compound  system  functional  remark  result
amorphous In-Zn oxide (In:Zn = 1:3)  Zn atom (neighbours O at 1.94, 1.98 and 2.01 Å; H at 1.64 Å; nearest metal Zn at 2.90 Å; 1.64 Å from the defect) at an O vacancy holding one H (charge +1; as H on metal; the missing O was bonded to 2 In and 1 Zn; nearest metals Zn at 1.8 Å, In at 2.1 Å, Zn at 2.7 Å, In at 2.7 Å and Zn at 2.9 Å)  HSE06 ΔSCF on r2SCAN geometries  not checked against measurements; a learned potential made the glass; includes a lasting rearrangement of the glass; without the cell's charged background, about 0.2 eV higher per unit of positive charge  Zn 2p core-level binding energy shift relative to the Zn average in the defect-free film 0.16 eV
low-density amorphous structure of InGaZnO4 at 5.53 grams per cubic centimetre  Zn atom (neighbours O at 1.93, 1.98, 2.06 and 2.13 Å; nearest metal Zn at 2.80 Å; 3.3 Å from the defect) at interstitial H (charge +1; as a hydroxyl; nearest metals In at 2.5 Å, Zn at 2.6 Å, Zn at 2.8 Å, Ga at 2.9 Å and Zn at 3.2 Å)  LAK ΔSCF on r2SCAN geometries  not checked against measurements; a learned potential made the glass; without the cell's charged background, about 0.2 eV higher per unit of positive charge  Zn 2p core-level binding energy shift relative to the Zn average in the defect-free film 0.67 eV
amorphous Ga-Zn oxide (Ga:Zn = 1:5)  Zn atom (with a share of the trapped electrons; neighbours O at 1.95, 1.98 and 2.08 Å; nearest metal Ga at 2.40 Å; 4.55 Å from the defect) at interstitial H (charge -1; as a hydroxyl; nearest metals Zn at 2.2 Å, Ga at 2.3 Å, Zn at 2.5 Å, Zn at 2.6 Å and Zn at 2.7 Å)  LAK ΔSCF on r2SCAN geometries  not checked against measurements; a learned potential made the glass; metals trap two of the electrons, and in HSE06 such forms are almost never as stable as charge +1; includes a lasting rearrangement of the glass; without the cell's charged background, about 0.2 eV higher per unit of positive charge  Zn 2p core-level binding energy shift relative to the Zn average in the defect-free film -0.17 eV
amorphous mixed oxide of indium, gallium and zinc in the atomic proportions 2:2:1  Zn atom (neighbours O at 1.89, 1.93, 1.95 and 2.08 Å; nearest metal Zn at 3.10 Å; 2.47 Å from the defect) at interstitial H (charge +1; as a hydroxyl; nearest metals Zn at 2.5 Å, Zn at 2.6 Å, Ga at 2.7 Å, In at 2.7 Å and In at 2.9 Å)  HSE06 ΔSCF on r2SCAN geometries  not checked against measurements; a learned potential made the glass; without the cell's charged background, about 0.2 eV higher per unit of positive charge  Zn 2p core-level binding energy shift relative to the Zn average in the defect-free film -0.29 eV
amorphous mixed oxide of indium, gallium and zinc in the atomic proportions 4:1:1  Zn atom (neighbours O at 1.91, 2.02, 2.16 and 2.16 Å; H at 1.73 Å; nearest metal In at 2.98 Å; 1.73 Å from the defect) at an O vacancy holding one H (charge -1; as H on metal; the missing O was bonded to 2 In, 1 Ga and 1 Zn; nearest metals Zn at 1.8 Å, In at 1.8 Å, Zn at 2.5 Å, In at 2.7 Å and In at 3.5 Å)  HSE06 ΔSCF on r2SCAN geometries  not checked against measurements; a learned potential made the glass; it may ionize in a larger cell; metals trap two of the electrons, and in HSE06 such forms are almost never as stable as charge +1; without the cell's charged background, about 0.2 eV higher per unit of positive charge  Zn 2p core-level binding energy shift relative to the Zn average in the defect-free film -0.04 eV
amorphous In3GaZn2O8 with an amorphous HfO2 overlayer  Zn atom (bonded to 4 O at 1.90 to 2.07 Å; 6.1 Å into the amorphous In3GaZn2O8 from the interface) in a stack  PBEsol ΔSCF on HSE06 geometries  atoms' shifts narrowly missed their lab check; one small model of the interface  Zn 2p XPS peak shift towards higher binding energy from the average position inside the amorphous In3GaZn2O8 0.09 eV; initial-state shift ΔEB of the Zn 2p level relative to its mean in the interior of the amorphous In3GaZn2O8 0.14 eV; final-state contribution to the Zn 2p core-level shift relative to the mean line inside the amorphous In3GaZn2O8 -0.05 eV
amorphous mixed oxide of indium, gallium and zinc in the atomic proportions 1:1:2  nearest metal to an H on metal at an O vacancy holding two H (charge +2)  HSE06 ΔSCF on r2SCAN geometries  not checked against measurements; a learned potential made the glass; without the cell's charged background, about 0.2 eV higher per unit of positive charge; some sites include a lasting rearrangement of the glass  Zn 2p ⟨ΔEb⟩ over 4 Zn sites (zero at the mean Zn binding energy of the film without defects) 0.42 eV; lowest Zn 2p chemical shift from the mean zinc binding energy in the defect-free film (4 sites where the atom is zinc) 0.02 eV; Zn 2p chemical shift with respect to the average Zn 2p binding energy in the defect-free film, highest of 4 sites where that atom is zinc 0.63 eV
amorphous mixed oxide of indium, gallium and zinc in the atomic proportions 4:2:3  Zn atom (neighbours O at 1.93, 1.98, 2.17 and 2.37 Å; H at 1.70 Å; nearest metal Zn at 2.61 Å; 1.7 Å from the defect) at an O vacancy holding one H (charge +1; as H on metal; the missing O was bonded to 1 In, 1 Ga and 2 Zn; nearest metals Zn at 1.9 Å, Zn at 2.0 Å, Ga at 2.9 Å, Ga at 3.0 Å and In at 3.7 Å)  LAK ΔSCF on r2SCAN geometries  not checked against measurements; a learned potential made the glass; includes a lasting rearrangement of the glass; without the cell's charged background, about 0.2 eV higher per unit of positive charge  Zn 2p core-level binding energy shift relative to the Zn average in the defect-free film 0.45 eV